## NbSi in #198
r2SCAN results
ε″ (interband, 0.5 eV): 60
ε″ (interband, 0.75 eV): 35
ε″ (interband, 1 eV): 30
ε″ (interband, 1.25 eV): 27
ε″ (interband, 1.5 eV): 24
ε″ (interband, 2 eV): 23

## IrNiYb in #74
r2SCAN results
abs(m_spin) on Yb (SOC): 0.19 μB
total spin moment M_spin with spin–orbit coupling (SOC): 0.22 μB per formula unit

## MnPbRb2Cl6 in #225
HSE06 results
theoretical VBM–CBM gap: 4.01 eV

## ZnCu3Pt4 in #139
r2SCAN results
formation energy from the elements: -0.29 eV/atom

## Ti2O3F in Pmn21
r2SCAN+U results
volume magnetization μ0M: 0.18 T
spin polarisation at the Fermi level: 100 %

## MnWSc in #74
r2SCAN results
Drude plasma energy ħΩ_p: 2.74 eV
Fermi-surface rms average of vF: 2.52 ×10⁵ m/s
ρλ: 18.4 ×10⁻¹⁶ Ω m²
minimum unscreened plasma frequency: 2.17 eV
maximum plasma frequency: 3.58 eV
ρλ product along the best axis: 12.1 ×10⁻¹⁶ Ω m²

## MgMn2O9P2 in #62
r2SCAN+U results
mean Bader charge on magnesium atoms: 1.80 e
mean Bader charge on manganese atoms: 1.91 e
mean Bader charge on phosphorus atoms: 3.88 e
mean Bader charge on oxygen atoms: -1.49 e

## TlBa7B6O18 in #148
r2SCAN results
Tl 6s PDOS per atom integrated over occupied states: 0.8
occupied Tl 6s band centre relative to EF: -6.04 eV
Tl 6p PDOS per atom integrated over occupied states: 0.8
occupied Tl 6p band centre relative to EF: -4.12 eV
Ba 5p PDOS per atom integrated over occupied states: 5.9
occupied Ba 5p band centre relative to EF: -10.53 eV

## Ni2Co3Y in #191
HSE06 results
theoretical VBM–CBM gap: 0.00 eV

## In2MnSe3S in #1
r2SCAN+rVV10 results
elastic stiffness C44: 24.5 GPa
elastic stiffness C55: 24.7 GPa
elastic stiffness C66: 24.8 GPa
elastic stiffness C14: 0.5 GPa
elastic stiffness C15: 2.5 GPa
elastic stiffness C16: -2.7 GPa

## Ga4Pd3Ca2Ge in #115
r2SCAN results
450 nm reflectance: 54 %
550 nm reflectance: 63 %
633 nm reflectance: 64 %
650 nm reflectance: 65 %

## MgSr3Si2O8 in #15
r2SCAN results
density of states effective mass for electrons: 0.45 m_0
electron effective density of states (Nc) at 300 K: 7.5e+18 cm^-3
CB1–CB2 separation: 0.69 eV
effective hole mass: 7.1 m_0
mh* (DOS): 8.0 m_0
valence-band effective DOS at 300 K: 5.7e+20 cm^-3

## CoTbGe in #62
r2SCAN results
formation energy from the elements: -0.64 eV/atom

## V3WRu2 in P4/mmm
r2SCAN results
mean Bader charge on vanadium atoms: 1.00 e
mean Bader charge on tungsten atoms: -0.70 e
mean Bader charge on ruthenium atoms: -1.14 e

## Ga2Zn2MgLa in #164
r2SCAN results
nearest-neighbour bond length d(Zn–Ga): 2.52 Å
nearest-neighbour bond length d(Mg–Zn): 2.90 Å
nearest-neighbour bond length d(La–Ga): 3.21 Å

## AuTi2C in #63
r2SCAN results
elastic shear modulus: 68.0 GPa
modulus of elasticity in tension: 181 GPa
lateral contraction ratio ν: 0.33
mass density: 9.21 g/cc
B: 175 GPa
A^U: 1.6